First-principles data

extra Ru atom in porous OSG (SiCOH) with CH3:Si = 2:3, charge state +2, E_F at midgap, averaged over the lowest-energy site of each cell; r²SCAN (remark: not checked against measurements; the glass is a bond-switching model); formation energy in the Ru-rich limit (bulk Ru reference): 7.30 eV; insertion energy relative to an isolated Ru atom: 1.03 eV
molybdenum phosphide (P-6m2, no. 187), cobalt incorporated on the phosphorus sublattice (Co_P); RPBE on r²SCAN geometries (remark: not checked against measurements); E_sol(Co), μ_Co = E_bulk(Co), μ_P = E_bulk(P): 2.90 eV
Tl atom dissolved interstitially in amorphous SiO2, charge state +3, E_F at midgap, averaged over the lowest-energy site of each cell; DD-PBE0 on r²SCAN geometries (remark: not checked against measurements; a learned potential made the glass); insertion energy relative to an isolated Tl atom: 5.68 eV
one Mo interstitial in hydrogenated amorphous silicon carbide, a-SiC:H, at 42% H, charge state +2, E_F at midgap, averaged over the lowest-energy site of each cell; HSE06 on r²SCAN geometries (remark: not checked against measurements; the glass is a bond-switching model); insertion energy relative to an isolated Mo atom: -0.54 eV
molybdenum monocarbide (P-6m2, no. 187), bound H–vacancy pair, with the vacancy on the Mo site,, hydrogen absorbed from gaseous H2 at a site bordered by 1 C, counting the cost of creating the vacancy by moving one Mo to its elemental phase; PBEsol on rescaled r²SCAN geometries (remark: not checked against measurements); energy of solution ΔE_sol (ZPE not included): 5.74 eV; energy of solution corrected for zero-point vibrations using r2SCAN frequencies: 5.86 eV
molybdenum (Im-3m, no. 229), one phosphorus atom captured by a single vacancy, phosphorus uptake from gaseous P2 at a site bordered by 14 Mo, counting the cost of creating the vacancy; r²SCAN (remark: not checked against measurements); energy of solution ΔE_sol (ZPE not included): -0.90 eV; solution energy E_sol including zero-point energy: -0.89 eV
amorphous hydrogenated carbon (a-C:H) containing 36 at.% hydrogen (C96H54 model), one HCl molecule, energetically preferred site in one glass model, centered 2.72 Å from the nearest atom of the unperturbed network, closest approach H–H at 2.26 Å; rev-vdW-DF2 on r²SCAN+rVV10 geometries (remark: not checked against measurements; the glass is a bond-switching model; for the intact gas, which may also react with the glass); solution energy (relative to the free gas, negative if bound): -0.46 eV
Ni3Al (Pm-3m), B trapped at a vacancy of Ni, B next to 5 Ni, including the vacancy's formation, B taken from α-rhombohedral B, removed Ni referred to the pure element; r²SCAN (remark: not checked against measurements; run without spin, though r2SCAN would give the crystal moments); energy of solution ΔE_sol (ZPE not included): 0.39 eV
Rh (Fm-3m), P trapped at a vacancy, P next to 12 Rh, including the vacancy's formation, P taken from P2 gas; PBEsol on rescaled r²SCAN geometries (remark: not checked against measurements); energy of solution ΔE_sol (ZPE not included): -1.53 eV
an extra Mn atom in amorphous SiO2, charge 0, mean over cells' lowest sites; r²SCAN+rVV10 on r²SCAN geometries (remark: not checked against measurements; a learned potential made the glass); formation energy in the Mn-rich limit (bulk Mn reference): 2.27 eV; insertion energy relative to an isolated Mn atom: -1.18 eV
organosilicate glass (SiCOH) with one methyl group to three Si (modelled as Si30C10O55H30), one HCl molecule, at one cell's lowest site, centred 2.58 Å from the nearest atom of the undisturbed glass, closest contact H to O 1.78 Å; r²SCAN+rVV10 (remark: not checked against measurements; the glass is a bond-switching model); solution energy (relative to the free gas, negative if bound): -0.46 eV; ΔZPE of dissolution: 0.05 eV
TiN (Fm-3m), interstitial B, most stable site, B taken from B2H6 with release of H2; r²SCAN+rVV10 on rescaled r²SCAN geometries (remark: not checked against measurements); energy of solution ΔE_sol (ZPE not included): 5.44 eV; energy of solution corrected for zero-point vibrations using r2SCAN frequencies: 5.15 eV
interstitial Cu in low-density vitreous SiO2, charge state -1, E_F at midgap, averaged over the lowest-energy site of each cell; PBEsol on r²SCAN geometries (remark: not checked against measurements; the glass is a bond-switching model); formation energy in the Cu-rich limit (bulk Cu reference): 4.36 eV; insertion energy relative to an isolated Cu atom: 0.28 eV
titanium silicon carbide (P6_3/mmc, no. 194), copper incorporated on the silicon sublattice (Cu_Si); RPBE on r²SCAN geometries (remark: not checked against measurements); E_sol(Cu), μ_Cu = E_bulk(Cu), μ_Si = E_bulk(Si): 1.10 eV
scandium trialuminide (Pm-3m, no. 221), ruthenium incorporated on the aluminum sublattice (Ru_Al), rich limits from the elemental reference phases or the onset of spontaneous vacancy formation, neglecting secondary compound phases; optB86b-vdW on r²SCAN geometries (remark: not checked against measurements); solution energy of Ru under Al-rich conditions, relative to bulk Ru: -0.39 eV; solution energy of Ru under Sc-rich conditions, relative to bulk Ru: -1.03 eV
hydrogenated amorphous silicon carbonitride (a-SiCN:H, 39 at.% H, Si36N22C28H54 cell), one HCl molecule, at the minimum-energy site of one simulation cell, centre 2.27 Å from the closest atom of the guest-free glass, closest contact H···C = 2.06 Å; PBE0-D3(BJ) on r²SCAN+rVV10 geometries (remark: not checked against measurements; the glass is a bond-switching model; for the intact gas, which may also react with the glass); solution energy (relative to the free gas, negative if bound): -0.39 eV